First-principles data

## polar orthorhombic (Pca21) HfO2 with Ti on 12.5% of the cation sites, (001) film at 0% biaxial strain, one quasi-random Hf28Ti4O64 cell, uniform polarization reversal with the polar and spacer layers swapping roles
r2SCAN+rVV10 results
transition-state volume per cation: 32.93 Å³
computed band-gap energy (at the transition state): 3.42 eV

## Pca2₁ HfO₂ with 6.25% La on cation sites, compensated by vacancies on 1.56% of O sites, Hf₃₀La₂O₆₃ SQS (one configuration), (001) film strained biaxially by 0%, collective polarization reversal, anions crossing the cation planes, Pbcm-mediated
r2SCAN+rVV10 results
transition-state volume per cation: 33.17 Å³
computed band-gap energy (at the transition state): 3.95 eV

## polar orthorhombic (Pca21) Hf0.5Zr0.5O2 with Sr on 6.25% of the cation sites and W on 6.25% of the cation sites, stress-free, one quasi-random Hf14Zr14Sr2W2O64 cell, uniform polarization reversal with oxygen crossing the cation planes, through Pbcm
r2SCAN+rVV10 results
transition-state volume per cation: 33.30 Å³
computed band-gap energy (at the transition state): 2.83 eV

## polar Pca2₁ Hf₀.₅Zr₀.₅O₂ with cation-site fractions of 3.12% Ge and 3.12% Ti, zero external stress, single Hf₁₅Zr₁₅GeTiO₆₄ SQS cell, lowest-lying free (unconstrained) switching path found, 32-f.u. cell
r2SCAN+rVV10 results
remark: the saddle is unconfirmed
transition-state volume per cation: 33.49 Å³
computed band-gap energy (at the transition state): 3.70 eV

## zinc and silicon co-doped AlN, hexagonal BN-like polymorph with planarity enforced, 16.7% and 16.7% of cation sites respectively, epitaxially strained to the (0001) plane of the wurtzite phase at +2% biaxial strain, single Al₃₂Zn₈Si₈N₄₈ SQS
r2SCAN+rVV10 results
volume/cation: 19.10 Å³
lattice constant ratio (c/a): 1.398
mean biaxial stress (tension positive): -17.1 GPa

## zinc blende GaN co-doped with 25% Mg and 8.33% W on the cation sites, stress-free, Ga₃₂Mg₁₂W₄N₄₈ SQS supercell, one configuration
r2SCAN+rVV10 results
volume/cation: 23.81 Å³

## rock salt GaN with Be on 4.17% of the cation sites and Hf on 4.17% of the cation sites, stress-free, one quasi-random Ga44Be2Hf2N48 cell
r2SCAN+rVV10 results
volume/cation: 18.90 Å³

## polar orthorhombic (Pca21) Hf0.5Zr0.5O2 with Y on 6.25% of the cation sites and P on 6.25% of the cation sites, stress-free, one quasi-random Hf14Zr14Y2P2O64 cell, lowest unconstrained path found for polarization reversal in 32 formula units
r2SCAN+rVV10 results
transition-state volume per cation: 33.97 Å³
computed band-gap energy (at the transition state): 4.29 eV

## BeO in the B4 (wurtzite) structure, stress-free, lowest unconstrained path found for polarization reversal in 48 formula units
r2SCAN+rVV10 results
transition-state volume per cation: 13.93 Å³
c/a ratio at the transition state: 1.649
computed band-gap energy (at the transition state): 8.03 eV

## Co-doped zinc-blende ZnO (8.33% of cations replaced), stress-free, Zn₄₄Co₄O₄₈ SQS supercell, one configuration
r2SCAN+rVV10 results
remark: an electronic state is unsure
volume/cation: 23.38 Å³
total magnetic moment of the cell (spin only, ferromagnetic initialization): 12.1 μB

## Ti-substituted Pca2₁ Hf₀.₂₅Zr₀.₇₅O₂, 3.12% of cation sites, stress-free, Zr₂₄Hf₇TiO₆₄ SQS supercell, one configuration
r2SCAN+rVV10 results
volume/cation: 33.57 Å³
mean polar off-site displacement of the anion sublattice from fluorite: 0.285 Å

## polar orthorhombic (Pca21) ZrO₂ with S on 1.56% of the anion sites, Zr₃₂O₆₃S cell at zero stress, most favorable ferroelectric switching path found without constraints in 32 formula units
r2SCAN+rVV10 results
transition-state volume per cation: 34.24 Å³
computed band-gap energy (at the transition state): 3.72 eV

## polar orthorhombic (Pca21) HfO2 with Ba on 6.25% of the cation sites and compensating vacancies on 3.12% of the O sites, (111) film at 0% biaxial strain, one quasi-random Hf30Ba2O62 cell, uniform polarization reversal with oxygen crossing the cation planes, through Pbcm
r2SCAN+rVV10 results
transition-state volume per cation: 33.33 Å³
computed band-gap energy (at the transition state): 4.07 eV

## BeO (wurtzite), Zn content 16.7% of cation sites, zero external stress, single Be₄₀Zn₈O₄₈ SQS cell, lowest-lying free (unconstrained) switching path found, 48-f.u. cell
r2SCAN+rVV10 results
transition-state volume per cation: 15.37 Å³
c/a ratio at the transition state: 1.637
computed band-gap energy (at the transition state): 5.13 eV

## Pca2₁ HfO₂ with 6.25% Y on cation sites, compensated by vacancies on 1.56% of O sites, Hf₃₀Y₂O₆₃ SQS (one configuration), (001) film strained biaxially by +2%, collective polarization reversal, anions crossing the cation planes, Pbcm-mediated
r2SCAN+rVV10 results
transition-state volume per cation: 33.35 Å³
computed band-gap energy (at the transition state): 3.58 eV

## polar Pca2₁ phase of Hf₀.₅Zr₀.₅O₂ with 6.25 cat.% Al and F on 3.12% of anion sites, unstressed, one Hf₁₅Zr₁₅Al₂O₆₂F₂ SQS, uniform polarization inversion, polar → tetragonal → reversed polar
r2SCAN+rVV10 results
remark: the tetragonal structure is distorted
transition-state volume per cation: 33.49 Å³
computed band-gap energy (at the transition state): 4.59 eV

## antipolar orthorhombic (Pbca) HfO2 with La on 12.5% of the cation sites, Si on 6.25% of the cation sites and compensating vacancies on 3.12% of the O sites, stress-free, one quasi-random Hf26La4Si2O62 cell
r2SCAN+rVV10 results
volume/cation: 34.21 Å³

## antipolar orthorhombic (Pbca) ZrO2 with Nd on 6.25% of the cation sites and compensating vacancies on 1.56% of the O sites, clamped to the polar phase's (111) plane at -2% biaxial strain, in its own lowest orientation, one quasi-random Zr30Nd2O63 cell
r2SCAN+rVV10 results
volume/cation: 33.45 Å³
mean biaxial stress (tension positive): -7.7 GPa

## Mg,Ta co-doped antipolar orthorhombic Pbca Hf₀.₅Zr₀.₅O₂ with 3.12% Mg and 6.25% Ta on the cation sites, stress-free, Zr₁₅Hf₁₄Ta₂MgO₆₄ SQS supercell, one configuration
r2SCAN+rVV10 results
volume/cation: 33.02 Å³

## wurtzite AlN:Si with 6.25% cation-site substitution and 2.08% of cation sites vacant for charge compensation, +3% biaxially strained (0001) film, disorder represented by a single Al₄₄Si₃N₄₈ SQS, concerted polarization flip through the flat-layered hexagonal structure
r2SCAN+rVV10 results
transition-state volume per cation: 18.72 Å³
c/a ratio at the transition state: 1.335
computed band-gap energy (at the transition state): 3.84 eV

## wurtzite AlN with Ca on 2.08% of the cation sites and O on 2.08% of the anion sites, zero stress, single Al₄₇CaN₄₇O SQS, homogeneous polarization switching via the nonpolar h-BN-like phase
r2SCAN+rVV10 results
transition-state volume per cation: 19.79 Å³
c/a ratio at the transition state: 1.297
computed band-gap energy (at the transition state): 3.80 eV

## polar orthorhombic (Pca21) Hf0.5Zr0.5O2 with uncompensated vacancies on 1.56% of the O sites, (111) film at -2% biaxial strain, one quasi-random Hf16Zr16O63 cell, uniform polarization reversal through the tetragonal structure
r2SCAN+rVV10 results
transition-state volume per cation: 33.15 Å³
computed band-gap energy (at the transition state): 1.67 eV